* La3IrGa3Sn2 in P-62m: r2SCAN Re(ε) at 633 nm 6.9, imaginary permittivity ε″ at 633 nm 22
* La2(C3H2O6)3·6H2O in R32: r2SCAN+rVV10 ΔEf -1.36 eV/atom
* Rb2AgAu3I8 in C2/c: r2SCAN+rVV10 effective mass mn* for electrons 20° away from [101] 0.34 m_e, effective mass mn* for electrons 5° away from [10−1] 1.9 m_e, electron effective mass along [010] 4.2 m_e
* C28H22N2Nd2O18 in P-1: r2SCAN+rVV10 shifted to the HSE06 gap (remark: 4f levels left out) E_onset (direct absorption, α = 1/μm) 4.13 eV, computed excess of the optical onset over the energy gap 0.05 eV, E_onset (direct absorption, α = 10/μm) 4.13 eV, optical absorption coefficient for vertical transitions at a wavelength of 589 nm 0.00 per μm, theoretical maximum power conversion efficiency of a 0.5 μm thick solar cell from direct absorption 0.0 %
* cubic perovskite CsHgF3: HSE06 computed electronic band gap 2.43 eV
* Y2MgRu2 in P4/mbm: r2SCAN D(EF) 0.71 per eV per atom
* Hf2WO4(PO4)2 in Pbcn: r2SCAN average QTAIM charge of Hf 2.85 e, average QTAIM charge of W 3.03 e, average QTAIM charge of P 3.93 e, average QTAIM charge of O -1.38 e
* CdCl2-type NiO2: r2SCAN+U+rVV10 n(Ni 3d) per atom summed over filled states 7.9, DOS-weighted average of E − E_VBM over occupied Ni 3d states -3.55 eV, n(O 2p) per atom summed over filled states 4.7, DOS-weighted average of E − E_VBM over occupied O 2p states -2.96 eV
* Fe2Pt8Au in C2/m: r2SCAN magnetic moment 0.85 μB per atom
* beta-Cu2P2O7 in C2/m: r2SCAN+U ΔEf -1.91 eV/atom
* NdIrSi in P213: r2SCAN incompressibility 130 GPa
* Ca4Mg3Au in P4/mmm: r2SCAN nearest-neighbour bond length d(Ca–Au) 3.14 Å, nearest-neighbour bond length d(Ca–Mg) 3.42 Å
* ZnAl10O16 in R3m: r2SCAN linear pressure coefficient of Eg 43.1 meV/GPa, computed band-gap deformation potential dE_g/d ln V -9.13 eV, bulk modulus under hydrostatic loading 212 GPa
* Sr2MnNi3As4 in P-4m2: r2SCAN average Bader volume of Sr 17.3 Å3, average Bader volume of Mn 13.5 Å3, average Bader volume of Ni 14.3 Å3, average Bader volume of As 22.0 Å3
* VOF3 in P21/c: r2SCAN+rVV10 linear pressure coefficient of Eg -40.8 meV/GPa, computed band-gap deformation potential dE_g/d ln V 0.86 eV, computed derivative of the smallest direct gap with respect to ln V 1.41 eV, bulk modulus under hydrostatic loading 21.0 GPa
* Fe5RuAl6 in P2/m: r2SCAN stiffness matrix element C11 289 GPa, stiffness matrix element C12 110 GPa, stiffness matrix element C13 50.6 GPa, stiffness matrix element C22 243 GPa, stiffness matrix element C23 93.2 GPa, stiffness matrix element C33 273 GPa
* Ba2ZnPaO6 in Fm-3m: r2SCAN magnetic moment 0.10 μB per atom
* LaPdPtGa in P-6m2: r2SCAN width of the hyperbolic region 0.00 eV, average interband ε₂ between 800 and 2500 nm 36
* BaNi2P4 in I4/mmm: r2SCAN volume 17.5 Å³/atom
* La4Zn3Sb8 in I-42m: r2SCAN+rVV10 average Bader volume of La 23.3 Å3, average Bader volume of Zn 16.6 Å3, average Bader volume of Sb 33.3 Å3
* BaPdCuSi in R3m: r2SCAN elastic shear modulus 25.6 GPa, Young's modulus 68.1 GPa, Poisson ratio 0.33, crystal density 6.28 g/cc, bulk modulus under hydrostatic loading 66.0 GPa, elastic anisotropy (universal index) 2.1
* NiPtS4 in P2/m: r2SCAN+rVV10 N(EF) including spin-orbit coupling 0.03 per eV per atom, spin-orbit-corrected cohesive energy E_coh 4.14 eV/atom
* La4IrIn2 in C2/m: r2SCAN maximum ρλ over the transport axes 27.1 ×10⁻¹⁶ Ω m²
* Y2Pd6B in R-3m: r2SCAN average Bader volume of Y 13.6 Å3, average Bader volume of Pd 18.6 Å3, average Bader volume of B 6.8 Å3
* ZrPt7Si2 in I4/mmm: r2SCAN bare plasma frequency ωpl 4.50 eV, r.m.s. Fermi speed 7.59 ×10⁵ m/s, ρ0λ product 19.8 ×10⁻¹⁶ Ω m², min. plasma freq. 3.91 eV, largest principal plasma frequency 4.76 eV, ρλ product along the best axis 18.2 ×10⁻¹⁶ Ω m²
* CuMn(PO4)2 in P21/m: r2SCAN+U nearest-neighbour bond length d(P–O) 1.52 Å, nearest-neighbour bond length d(Cu–O) 1.82 Å, nearest-neighbour bond length d(Mn–O) 1.87 Å
* YSc11 in P6/mmm: r2SCAN shortest Sc–Sc bond length 3.04 Å, shortest Y–Y bond length 3.24 Å
* K3ThF8 in Pm-3m: r2SCAN computed band gap of the insulating spin channel 8.10 eV
* ScRuB2 in Pnma: r2SCAN bare plasma frequency ωpl 1.98 eV, r.m.s. Fermi speed 1.84 ×10⁵ m/s, ρ0λ product 25.2 ×10⁻¹⁶ Ω m², min. plasma freq. 1.82 eV, largest principal plasma frequency 2.07 eV, ρλ product along the best axis 23.7 ×10⁻¹⁶ Ω m²
* Au2In3 in P63/mmc: r2SCAN unscreened free-electron (Drude) plasma energy 6.41 eV, lowest principal unscreened plasma frequency 5.34 eV, lowest bulk plasmon energy 10.08 eV, −Re(ε)/Im(ε) at a wavelength of 633 nm 0.73, solar absorptance at zero transmittance 23 %, T_lum (film thickness 10 nm) 16 %
* CrMn3Co4 in I4/mmm: r2SCAN volume 11.9 Å³/atom
* In2ZrBr6 in P21/c: r2SCAN+rVV10 electric field gradient Vzz at In -1.61 ×10²¹ V/m², EFG asymmetry (In) 0.40, In quadrupolar coupling constant CQ (absolute value) 30.0 MHz, highest In NQR frequency 4.93 MHz, electric field gradient Vzz at Zr -0.55 ×10²¹ V/m², EFG asymmetry (Zr) 0.76